Simulation summary

| crystal | method | remark | thermochemical onset at 0 K [eV] |
|---|---|---|---|
| gas-phase dissociative ionization e⁻ + SiCl3(NEt2) → SiCl2(NEt2)⁺ + Cl + 2 e⁻ | r²SCAN-D4//ωB97X-D3(BJ) | not checked against measurements | 11.20 |